DD-PBE0 on HSE06 geometries predicts that the O–Ti complex (Oᵢ–Ti_{Si}) in 4H-SiC in P6₃mc (4H polytype, charge -1, spin 1/2, on the quasi-cubic site of Si, about Cs symmetry, nucleus: Si with 4 C at 1.84 to 1.92 Å, 2.96 Å from the atom with the most spin) (remark: this charge is never the stable one; sensitive to the k-mesh) has a spin-up minus spin-down electron count in the atom's Voronoi cell of 0.062 electrons.

HSE gives the Ta–Sr complex (Ta_{Hf}–Sr_{Hf}) in baddeleyite-type HfO₂ (charge -2, spin 1/2, about C1 symmetry, nucleus: Hf with 7 O at 2.05 to 2.23 Å, 3.4 Å from the atom with the most spin) a spin-up minus spin-down electron count in the atom's Voronoi cell of 0.008 electrons, an atomic s spin population ρs (PAW sphere) of 0.001 electrons and an integrated d spin density inside the atomic PAW sphere of 0.007 electrons.